Simulation summary

* beta-silicon nitride (space group P63/m, no. 176), Al_{Si}–Al_{Si} pair, minimum-energy configuration at every charge state: HSE06 (remark: the supercell may bias an open shell's anisotropy; not checked against measurements) CTL (0/-1) referenced to the valence band edge, cell volume changed hydrostatically by -1.5% 0.617 eV, CTL (0/-1) referenced to the valence band edge, cell volume changed hydrostatically by +1.5% 0.480 eV, defect level E(0/-1) − Ev, (001) biaxial strain of -2% 0.478 eV, defect level E(0/-1) − Ev, (001) biaxial strain of +2% 0.682 eV, (0/-1) charge transition level above the VBM at -1% strain under uniaxial stress along [100], most favorable defect orientation 0.535 eV, (0/-1) charge transition level above the VBM at +1% strain under uniaxial stress along [100], most favorable defect orientation 0.560 eV
* 4H-silicon carbide, vanadium dopant on a Si site adjacent to a Ga dopant on a Si site, minimum-energy configuration at every charge state: HSE06 (remark: the pair may not be bound; not checked against measurements) CTL (-1/-2) referenced to the valence band edge, cell volume changed hydrostatically by -1.5% 2.656 eV, CTL (-1/-2) referenced to the valence band edge, cell volume changed hydrostatically by +1.5% 2.535 eV, defect level E(-1/-2) − Ev, (001) biaxial strain of -2% 2.670 eV, defect level E(-1/-2) − Ev, (001) biaxial strain of +2% 2.349 eV, (-1/-2) charge transition level above the VBM at -1% strain under uniaxial stress along [100], most favorable defect orientation 2.567 eV, (-1/-2) charge transition level above the VBM at +1% strain under uniaxial stress along [100], most favorable defect orientation 2.533 eV
* zircon-type hafnium silicate, P_{Si}–B_{Si} pair, minimum-energy configuration at every charge state: HSE06 (remark: the pair may not be bound; not checked against measurements) CTL (0/-2) referenced to the valence band edge, cell volume changed hydrostatically by -1.5% 6.078 eV, CTL (0/-2) referenced to the valence band edge, cell volume changed hydrostatically by +1.5% 5.910 eV, defect level E(0/-2) − Ev, (001) biaxial strain of -2% 6.026 eV, defect level E(0/-2) − Ev, (001) biaxial strain of +2% 5.951 eV, (0/-2) charge transition level above the VBM at -1% strain under uniaxial stress along [100], most favorable defect orientation 6.001 eV, (0/-2) charge transition level above the VBM at +1% strain under uniaxial stress along [100], most favorable defect orientation 5.990 eV
* GaAs (gallium arsenide), Vac_{Ga}–S_{As} pair, minimum-energy configuration at every charge state: HSE06 CTL (-1/-2) referenced to the valence band edge, cell volume changed hydrostatically by -1.5% 0.489 eV, CTL (-1/-2) referenced to the valence band edge, cell volume changed hydrostatically by +1.5% 0.511 eV, charge transition level ε(-1/-2) relative to the VBM at +2% biaxial strain in the (001) plane, most favorable defect orientation 0.416 eV, (-1/-2) charge transition level above the VBM at -1% strain under uniaxial stress along [110], most favorable defect orientation 0.472 eV, (-1/-2) charge transition level above the VBM at +1% strain under uniaxial stress along [110], most favorable defect orientation 0.484 eV
* alpha-Al2O3 (space group R-3c), Mg on Al's site next to Mg on Al's site, in its lowest form at each charge: HSE06 (remark: the spin is unsure; the supercell may bias an open shell's anisotropy; not checked against measurements) CTL (+1/0) referenced to the valence band edge, cell volume changed hydrostatically by -1.5% 0.153 eV, CTL (+1/0) referenced to the valence band edge, cell volume changed hydrostatically by +1.5% 0.218 eV, (+1/0) charge transition level above the VBM at -1% strain under uniaxial stress along [100], most favorable defect orientation 0.149 eV, (+1/0) charge transition level above the VBM at +1% strain under uniaxial stress along [100], most favorable defect orientation 0.188 eV
* monoclinic HfO2 (space group P21/c), Ba on Hf's site next to W on Hf's site, in its lowest form at each charge: HSE06 (remark: the supercell may bias an open shell's anisotropy; its two charges lie on unlike sites or axes; not checked against measurements) CTL (-1/-2) referenced to the valence band edge, cell volume changed hydrostatically by -1.5% 4.027 eV, CTL (-1/-2) referenced to the valence band edge, cell volume changed hydrostatically by +1.5% 4.061 eV, defect level E(-1/-2) − Ev, (001) biaxial strain of +2% 3.880 eV, thermodynamic transition level ε(-1/-2) relative to the valence band maximum, uniaxial stress along [100] giving -1% strain 4.077 eV, thermodynamic transition level ε(-1/-2) relative to the valence band maximum, uniaxial stress along [100] giving +1% strain 3.995 eV
* InP (indium phosphide), P_{In}–N_{P} pair, minimum-energy configuration at every charge state: HSE06 (remark: the pair may not be bound) CTL (+2/0) referenced to the valence band edge, cell volume changed hydrostatically by -1.5% 0.631 eV, CTL (+2/0) referenced to the valence band edge, cell volume changed hydrostatically by +1.5% 0.629 eV, charge transition level ε(+2/0) relative to the VBM at -2% biaxial strain in the (001) plane, most favorable defect orientation 0.579 eV, charge transition level ε(+2/0) relative to the VBM at +2% biaxial strain in the (001) plane, most favorable defect orientation 0.548 eV, (+2/0) charge transition level above the VBM at -1% strain under uniaxial stress along [110], most favorable defect orientation 0.563 eV, (+2/0) charge transition level above the VBM at +1% strain under uniaxial stress along [110], most favorable defect orientation 0.593 eV
* GaN (gallium nitride), F_{i}–Cd_{Ga} pair, minimum-energy configuration at every charge state: HSE06 (remark: the pair may not be bound; not checked against measurements) CTL (-1/-2) referenced to the valence band edge, cell volume changed hydrostatically by -1.5% 1.254 eV, CTL (-1/-2) referenced to the valence band edge, cell volume changed hydrostatically by +1.5% 1.229 eV, defect level E(-1/-2) − Ev, (001) biaxial strain of -2% 1.245 eV, defect level E(-1/-2) − Ev, (001) biaxial strain of +2% 1.122 eV, (-1/-2) charge transition level above the VBM at -1% strain under uniaxial stress along [100], most favorable defect orientation 1.210 eV, (-1/-2) charge transition level above the VBM at +1% strain under uniaxial stress along [100], most favorable defect orientation 1.210 eV
* rhombohedral lanthanum aluminate, H_{i}–Mg_{Al} pair, minimum-energy configuration at every charge state: HSE06 (remark: rough, as the host's stress is far from linear; the supercell may bias an open shell's anisotropy; not checked against measurements) CTL (+1/0) referenced to the valence band edge, cell volume changed hydrostatically by -1.5% 0.187 eV, CTL (+1/0) referenced to the valence band edge, cell volume changed hydrostatically by +1.5% 0.227 eV, defect level E(+1/0) − Ev, (001) biaxial strain of +2% 0.237 eV, (+1/0) charge transition level above the VBM at -1% strain under uniaxial stress along [100], most favorable defect orientation 0.092 eV, (+1/0) charge transition level above the VBM at +1% strain under uniaxial stress along [100], most favorable defect orientation 0.175 eV
* alpha-quartz silica, Vac_{Si}–As_{Si} pair, minimum-energy configuration at every charge state: HSE06 (remark: depends on the cell's size; the supercell may bias an open shell's anisotropy; not checked against measurements) CTL (+1/0) referenced to the valence band edge, cell volume changed hydrostatically by -1.5% 2.592 eV, CTL (+1/0) referenced to the valence band edge, cell volume changed hydrostatically by +1.5% 2.502 eV, defect level E(+1/0) − Ev, (001) biaxial strain of -2% 2.577 eV, (+1/0) charge transition level above the VBM at -1% strain under uniaxial stress along [100], most favorable defect orientation 2.558 eV, (+1/0) charge transition level above the VBM at +1% strain under uniaxial stress along [100], most favorable defect orientation 2.534 eV
* C (carbon) (space group Fd-3m, no. 227), Si_{C}–Al_{C} pair, minimum-energy configuration at every charge state: HSE06 (remark: the pair may not be bound) CTL (0/-1) referenced to the valence band edge, cell volume changed hydrostatically by -1.5% 3.194 eV, CTL (0/-1) referenced to the valence band edge, cell volume changed hydrostatically by +1.5% 3.045 eV, charge transition level ε(0/-1) relative to the VBM at -2% biaxial strain in the (001) plane, most favorable defect orientation 3.171 eV, charge transition level ε(0/-1) relative to the VBM at +2% biaxial strain in the (001) plane, most favorable defect orientation 2.717 eV, (0/-1) charge transition level above the VBM at -1% strain under uniaxial stress along [110], most favorable defect orientation 3.195 eV, (0/-1) charge transition level above the VBM at +1% strain under uniaxial stress along [110], most favorable defect orientation 3.091 eV